Compound  Space group  Case  Method  Result  experimental value
cubic AlHfIrRu  No. 216  +2% [111] uniaxial strain  r²SCAN  a 6.262 Å; calculated density 13.50 g/cm³; mean NN distance 2.694 Å; shortest Al–neighbor distance in the first coordination shell 2.693 Å; d_max from Al to its first coordination shell 2.767 Å; mean transverse normal strain -0.524 %  -
rhombohedral MoS6V2  No. 148  -  rVV10  a 5.604 Å; unit-cell parameter c 17.72 Å; calculated density 4.034 g/cm³; mean NN distance 2.383 Å; shortest Mo–neighbor distance in the first coordination shell 2.434 Å; d_max from Mo to its first coordination shell 2.434 Å  -
monoclinic ordered Si0.5Ge0.125Sn0.375  No. 3  -  r²SCAN  a 5.867 Å; lattice parameter b 5.922 Å; unit-cell parameter c 5.879 Å; calculated density 4.399 g/cm³; mean NN distance 2.488 Å; interaxial angle β in the conventional cell 90.36 °  -
tetragonal CoRuScZr  No. 99  -  r²SCAN  a 3.205 Å; unit-cell parameter c 6.308 Å; calculated density 7.593 g/cm³; mean NN distance 2.745 Å; shortest Co–neighbor distance in the first coordination shell 2.723 Å; d_max from Co to its first coordination shell 3.215 Å  -
tetragonal Cs2NaNbSe4  No. 121  -  r²SCAN  a 8.749 Å; unit-cell parameter c 7.441 Å; calculated density 4.067 g/cm³; mean NN distance 2.785 Å  -
tetragonal AsCoNi  No. 129  -  r²SCAN  a 3.569 Å; unit-cell parameter c 5.732 Å; calculated density 8.758 g/cm³; mean NN distance 2.284 Å; mean bond length at the As site for 5-fold coordination 2.303 Å  -
Cd3HgTe4  Pm  -  r²SCAN  a 7.603 Å; lattice parameter b 4.636 Å; unit-cell parameter c 8.022 Å; calculated density 6.156 g/cm³; mean NN distance 2.839 Å; interaxial angle β in the conventional cell 90.00 °  -
tetragonal cadmium diarsenide  No. 98  -  r²SCAN  a 8.049 Å; unit-cell parameter c 4.713 Å; calculated density 5.704 g/cm³; mean NN distance 2.537 Å  a = 7.95, c = 4.67 Å (powder, X-ray diffraction), density = 5.64 g/cm³ (tetragonal)
monoclinic Cu2HgSSeSiTe2  No. 8  -  r²SCAN  a 8.410 Å; lattice parameter b 8.415 Å; unit-cell parameter c 6.945 Å; calculated density 6.125 g/cm³; mean NN distance 2.372 Å; interaxial angle β in the conventional cell 127.2 °  -
monoclinic ordered SnPtS3Te0.5Se0.5  No. 8  -  r2SCAN+D3(BJ)  a 11.52 Å; lattice parameter b 7.387 Å; unit-cell parameter c 8.514 Å; calculated density 6.316 g/cm³; mean NN distance 2.454 Å; interaxial angle β in the conventional cell 131.8 °  -
orthorhombic MgTe6Zn5  No. 25  -  r²SCAN  a 4.358 Å; lattice parameter b 13.12 Å; unit-cell parameter c 6.173 Å; calculated density 5.256 g/cm³; mean NN distance 2.659 Å  -
rhombohedral Al4In3P4Sb3  No. 160  -  r²SCAN  a 4.176 Å; unit-cell parameter c 72.97 Å; calculated density 4.257 g/cm³; mean NN distance 2.524 Å  -